amorphous Ta<sub>2</sub>O<sub>5</sub> capacitor with TiN(001) electrodes and 5.2 excess O atoms per nm², N atom (bonded to 1 C at 1.39 Å, 2 Ti at 1.99 to 2.27 Å and 1 Ta at 2.21 Å; bonded to the added C; 1.4 Å outside the electrode's outer plane) at C on O's site (in the electrode's outer plane) in a stack by DFT-r2SCAN (remark: one small model of the interface; includes a wider rearrangement of the stack; atoms move off their sites) → Bader charge of N (ground state) -1.39 e
hydroxylated (0001) slab of wurtzite ZnO (bridging OH: 5.6 nm⁻²), surface O atom (bonded to Zn, and to Si of the adsorbate; accepting an H bond from O; 0.6 Å above the adsorbate-free surface's top heavy atom) beside reacted trisilylamine (split into H8NSi3 (on O and Zn) and H (on Zn)), adsorption density 0.92 nm⁻² by r²SCAN ΔSCF on r²SCAN+rVV10 geometries (remark: its lab check passed, but had no case like this; the slab has an unscreened polarization field; the slab's own field lowers the top's lines by roughly 0.2 eV against the substrate's; other products may be lower) → core-level O 1s binding energy (from the vacuum level of the adsorbate-free surface, calibrated to one measured line) 533.84 eV, core-level O 1s binding-energy shift (relative to the substrate's own line) 0.56 eV, initial-state part of the O 1s shift (relative to the substrate's own line) -0.33 eV
Si(110), with one H on each top Si atom, surface Si atom (bonded to 2 Si, and to 2 Cl of the adsorbate; 1.2 Å above the adsorbate-free surface's top heavy atom) beside reacted Cl2 (split into 2 × Cl (on Si)), coverage 0.80 per nm² by r²SCAN on r²SCAN+rVV10 geometries (remark: other products may be lower) → Bader charge of Si (ground state) 1.28 e, Bader charge of Si (with the core hole, counting its charge) 0.38 e
H-terminated 4H-SiC(000-1), one H per top C atom, etch step (*Si)3CH + O(g) → (*Si)3C• + OH(g) (O• taking H), 0.98 nm² supercell by rev-vdW-DF2//r²SCAN+rVV10 (remark: r2SCAN+rVV10 missed its lab check on barriers; on the hexagonally stacked one of this polytype's two terraces; semilocal DFT tends to lower or remove radicals' barriers; the gas has taken charge in one state, which semilocal DFT tends to put too low) → activation barrier (from the adsorbed state) 0.01 eV
bimolecular gas-phase exchange Ta(CH3O)5 + AlCl3 → Ta(CH3O)4Cl + Al(CH3O)Cl2 by ωB97M-V//ωB97X-D3(BJ) → Eckart tunneling factor at the highest transition state (100 °C) 1, Eckart tunneling factor at the highest transition state (200 °C) 1, Eckart tunneling factor at the highest transition state (300 °C) 1, Eckart tunneling factor at the highest transition state (400 °C) 1
single Mg adatom on bare CoSi2(111), ending in a Si-Co-Si trilayer by RPBE (remark: the same calculation in r2SCAN+rVV10 missed its lab check on metal adatoms) → adsorption energy from the free atom (negative if bound) -2.324 eV
GaP, Mg-for-Ga substitution next to a N-for-P substitution, charge -1, atom: N with 3 Ga at 2.00 Å and 1 Mg at 2.11 Å, part of the defect by DFT-r2SCAN → Bader charge of N (ground state) -1.53 e
non-crystalline In-Ga oxide of metal composition In:Ga = 2:1, O atom (bonded to 2 In and 1 Ga; to 3 In and 1 Ga without the defect; 3.03 Å from the defect) at interstitial H (charge +1; as a hydroxyl; nearest metals Ga at 2.5 Å, In at 2.7 Å, In at 2.8 Å, Ga at 3.1 Å and In at 3.1 Å) by DFT-r2SCAN (remark: not checked against measurements; a learned potential made the glass; includes a lasting rearrangement of the glass; without the cell's charged background, about 0.2 eV higher per unit of positive charge; with the core hole its sign may differ) → initial-state O 1s binding-energy shift (relative to its element's mean in the defect-free film) -0.16 eV, initial-state O 1s binding-energy shift (relative to the same atom without the defect) -0.05 eV